Computed values

Task: estimate the DFT (r2SCAN) result for CrNi2Ga2 (C2/m).
Answer: largest atom-resolved magnetic moment 2.56 Bohr magnetons, volume magnetization μ0M 0.01 T and unsigned degree of spin polarisation at EF 1 %

Task: estimate the DFT (r2SCAN) result for SrMn₂Ge (Cmcm, orthorhombic).
Answer: largest atom-resolved magnetic moment 4.13 Bohr magnetons, volume magnetization μ0M 0.00 T, unsigned degree of spin polarisation at EF 0.00 % and energy gain of the FM state over the most stable alternative spin configuration -213 meV per magnetic atom

Q: What does r2SCAN+rVV10 give for Cr₂Sn₂S₅ (Pc, monoclinic) (remark: the magnetic order is undecided)?
A: The largest atom-resolved magnetic moment is 2.77 Bohr magnetons, the volume magnetization μ0M is 0.38 T and the energy gain of the FM state over the most stable alternative spin configuration is 0.0 meV per magnetic atom.

Task: estimate the r2SCAN+U result for Mn(BF₄)₂ (Pnma, orthorhombic) (remark: the magnetic order is undecided).
Answer: largest atom-resolved magnetic moment 4.33 Bohr magnetons, volume magnetization μ0M 0.00 T and energy gain of the FM state over the most stable alternative spin configuration 0.0 meV per magnetic atom

Task: estimate the DFT (r2SCAN) result for TiIn₂Ge (P6₃/mmc, hexagonal).
Answer: largest atom-resolved magnetic moment 1.00 Bohr magnetons, volume magnetization μ0M 0.20 T, unsigned degree of spin polarisation at EF 1 % and energy gain of the FM state over the most stable alternative spin configuration 16 meV per magnetic atom

Task: estimate the DFT (r2SCAN) result for Sc₄B (Cmcm, orthorhombic).
Answer: largest atom-resolved magnetic moment 0.65 Bohr magnetons, volume magnetization μ0M 0.04 T, unsigned degree of spin polarisation at EF 35 % and energy gain of the FM state over the most stable alternative spin configuration -14 meV per magnetic atom

Q: What does DFT (r2SCAN) give for NaCa₆Mn₇Te₁₄ (R3̄, rhombohedral) (remark: the magnetic order is undecided)?
A: The largest atom-resolved magnetic moment is 4.53 Bohr magnetons, the volume magnetization μ0M is 0.50 T, the unsigned degree of spin polarisation at EF is 100 % and the energy gain of the FM state over the most stable alternative spin configuration is 3 meV per magnetic atom.

Task: estimate the DFT (PBEsol) result for FeCoNi₂B₂ (P4̄2m, tetragonal) (remark: the magnetic order is undecided).
Answer: largest atom-resolved magnetic moment 1.61 Bohr magnetons, volume magnetization μ0M 0.65 T, unsigned degree of spin polarisation at EF 28 % and energy gain of the FM state over the most stable alternative spin configuration 1 meV per magnetic atom